Computed values

Calculations on monoclinic HfO₂, space group P21/c, with La on 3.12% and Ta on 3.12% of cation sites (σ = 0, single SQS configuration, Hf₃₀LaTaO₆₄) with DFT (r2SCAN) (remark: not checked against measurements) yield an energy relative to the polar o-phase (Pca2_1) of -51.0 meV per formula unit.

With HSE06 on r²SCAN+rVV10 geometries, we obtain for gallium and fluorine co-doped monoclinic ZrO₂ (P21/c) with cation-site and anion-site dopant fractions of 12.5% and 6.25% respectively (σ = 0, single SQS configuration, Zr₂₈Ga₄O₆₀F₄) (remark: not checked against measurements) an energy relative to the polar o-phase (Pca2_1) of -51.1 meV per formula unit.

Calculations on charge-compensated Er-doped tetragonal HfO₂ (P42/nmc) with Er on 6.25% of cation sites and vacancies on 1.56% of O sites (σ = 0, single SQS configuration, Hf₃₀Er₂O₆₃) with DFT (r2SCAN) (remark: the same calculation in r2SCAN+rVV10 missed its lab check; the tetragonal cell has distorted in this method) yield an energy relative to the polar o-phase (Pca2_1) of 43.6 meV per formula unit.

Calculations on charge-compensated Zn-doped tetragonal Hf₀.₅Zr₀.₅O₂ (P42/nmc) with Zn on 3.12% of cation sites and vacancies on 1.56% of O sites (σ = 0, single SQS configuration, Zr₁₆Hf₁₅ZnO₆₃) with HSE06 on r²SCAN+rVV10 geometries (remark: the same calculation in r2SCAN+rVV10 missed its lab check) yield an energy relative to the polar o-phase (Pca2_1) of 34.7 meV per formula unit.

With r²SCAN+rVV10, we obtain for the non-polar Pbcn phase of HfO₂ with 12.5% of the cations replaced by Bi and 3.12% of the O sites vacant for charge compensation (σ = 0, single SQS configuration, Hf₂₈Bi₄O₆₂) (remark: not checked against measurements) an energy relative to the polar o-phase (Pca2_1) of 36.4 meV per formula unit.

Calculations on tantalum and nitrogen co-doped monoclinic HfO₂ (P21/c) with cation-site and anion-site dopant fractions of 12.5% and 6.25% respectively (σ = 0, single SQS configuration, Hf₂₈Ta₄O₆₀N₄) with DFT (LDA) (remark: not checked against measurements) yield an energy relative to the polar o-phase (Pca2_1) of -65.2 meV per formula unit.

With HSE06 on r²SCAN+rVV10 geometries, we obtain for tetragonal (P42/nmc) HfO2 with W on 12.5% of the cation sites and compensating vacancies on 6.25% of the cation sites (stress-free, one quasi-random Hf26W4O64 cell) (remark: the same calculation in r2SCAN+rVV10 missed its lab check; the tetragonal cell is distorted, and is tetragonal only on average) an energy relative to the polar o-phase (Pca2_1) of 13.3 meV per formula unit.

With DFT (PBEsol), we obtain for monoclinic P21/c Hf₀.₅Zr₀.₅O₂ with 6.25% Sn substitution on the cation sublattice and 3.12% uncompensated vacancies on the O sublattice (σ = 0, single SQS configuration, Hf₁₅Zr₁₅Sn₂O₆₂) (remark: not checked against measurements) an energy relative to the polar o-phase (Pca2_1) of -34.5 meV per formula unit.

Calculations on the monoclinic P21/c phase of ZrO₂ with 12.5% substitutional Nb on the cation sublattice, compensated by vacancies on 3.12% of the same sublattice (σ = 0, single SQS configuration, Zr₂₇Nb₄O₆₄) with r²SCAN+rVV10 (remark: not checked against measurements) yield an energy relative to the polar o-phase (Pca2_1) of -43.3 meV per formula unit.

Calculations on antipolar orthorhombic (Pbca) Hf0.5Zr0.5O2 with Yb on 6.25% of the cation sites and compensating vacancies on 1.56% of the O sites (stress-free, one quasi-random Hf15Zr15Yb2O63 cell) with DFT (LDA) (remark: not checked against measurements) yield an energy relative to the polar o-phase (Pca2_1) of -12.5 meV per formula unit.

Calculations on monoclinic (P21/c) HfO2 with Gd on 6.25% of the cation sites, Ti on 3.12% of the cation sites and compensating vacancies on 1.56% of the O sites (stress-free, one quasi-random Hf29Gd2TiO63 cell) with r²SCAN+rVV10 (remark: not checked against measurements) yield an energy relative to the polar o-phase (Pca2_1) of -37.6 meV per formula unit.

With DFT (r2SCAN), we obtain for Hf₀.₅Zr₀.₅O₂ with the monoclinic P21/c structure, Fe acceptors on 12.5% of the cation sublattice, O-site vacancies (3.12%) providing charge compensation (σ = 0, single SQS configuration, Hf₁₄Zr₁₄Fe₄O₆₂) (remark: not checked against measurements) an energy relative to the polar o-phase (Pca2_1) of -51.3 meV per formula unit.

With DFT (r2SCAN), we obtain for tetragonal (P42/nmc) ZrO2 with Y on 12.5% of the cation sites and Mo on 6.25% of the cation sites (stress-free, one quasi-random Zr26Y4Mo2O64 cell) (remark: the same calculation in r2SCAN+rVV10 missed its lab check) an energy relative to the polar o-phase (Pca2_1) of -26.1 meV per formula unit.

Calculations on HfO₂:Al,Si (antipolar Pbca, Al = 6.25% of cations, Si = 3.12% of cations, compensating V_O = 1.56% of O sites) (σ = 0, single SQS configuration, Hf₂₉Al₂SiO₆₃) with HSE06 on r²SCAN+rVV10 geometries (remark: not checked against measurements) yield an energy relative to the polar o-phase (Pca2_1) of 13.7 meV per formula unit.

Calculations on t-phase (P42/nmc) Hf₀.₅Zr₀.₅O₂ with an uncompensated O-vacancy concentration of 1.56% of O sites (σ = 0, single SQS configuration, Hf₁₆Zr₁₆O₆₃) with r²SCAN+rVV10 (remark: this method missed its lab check) yield an energy relative to the polar o-phase (Pca2_1) of 51.3 meV per formula unit.

Calculations on centrosymmetric orthorhombic (Pbcn) Hf₀.₅Zr₀.₅O₂ with Sc dopants on 3.12% and Ta dopants on 3.12% of the metal sites (σ = 0, single SQS configuration, Hf₁₅Zr₁₅ScTaO₆₄) with r²SCAN+rVV10 (remark: not checked against measurements) yield an energy relative to the polar o-phase (Pca2_1) of 78.9 meV per formula unit.